Calculated properties

| Formula | Symmetry | Functional | Remark | Result | measured |
|---|---|---|---|---|---|
| monoclinic YAlSe₃ | Pm | r²SCAN+rVV10 | - | bulk elastic modulus 33 GPa | - |
| tetragonal Zn₂SnS₄ | I-42m | the RPA on formation and cohesion (on r²SCAN's orbitals) | - | RPA cohesive energy 3.13 eV per atom | - |
| rhombohedral Ti₄GaC₂ | R-3m | r2SCAN meta-GGA | - | formation energy per atom -0.77 eV per atom | - |
| orthorhombic SnVO₄ | Cmmm | PET-OMat corrected by r²SCAN | - | CTE anisotropy Δα (max − min over a, b and c) between 300 K and 1200 K, from MD using a DFT-corrected force field 6.9 10⁻⁶/K; abs(mean αL) over 300–1200 K 8.7 10⁻⁶/K | - |
| hexagonal TiAuAl | P6₃/mmc | r2SCAN meta-GGA | - | average volume per atom 16.4 Å3/atom | - |
| LaMg2H7 | P41212 | HSE06 hybrid DFT | - | calculated bandgap 3.44 eV | - |
| tetragonal Sr₃SiO₅ | I4/mcm | diffusion Monte Carlo on cohesion (with LDA's fixed nodes, against r²SCAN) | - | diffusion Monte Carlo correction to the cohesive energy -0.02 eV per atom | - |
| tetragonal AgAlSnTe₄ | I-4 | DFT (PBEsol) | - | shear modulus G 15 GPa; E-modulus 38 GPa | - |
| Hg2CdTeS2 | Cmc21 | r²SCAN+rVV10 | - | shear modulus G 14 GPa; E-modulus 38 GPa | - |
| orthorhombic Ag₃PSe₄ | Pmn2₁ | r2SCAN meta-GGA | - | electronic contribution to the dielectric constant from r2SCAN 8.19 | - |
| orthorhombic ScMoSi | Pnma | r2SCAN meta-GGA | - | net spin moment 0.00 μB per atom | - |
| LuMnSn2 | Pbam | r2SCAN meta-GGA | the magnetic order is undecided | net spin moment 0.00 μB per atom | - |
| cubic Mg₂Ge | - | HSE06, with r²SCAN's spin-orbit correction | - | calculated band-gap energy (Eg) in the PV cell 0.45 eV | band gap = 0.53 eV (300 K, indirect) |
| CsRbSe3 | Cmc21 | HSE06 hybrid DFT | - | calculated bandgap 1.70 eV | - |
| orthorhombic Y₃GeSe₂ | Immm | the RPA on formation and cohesion (on r²SCAN's orbitals) | - | RPA cohesive energy 5.36 eV per atom; formation energy in the random phase approximation -1.79 eV per atom | - |
| orthorhombic Sr₃CdS₄ | Pmmm | HSE06 hybrid DFT | - | calculated bandgap 2.77 eV | - |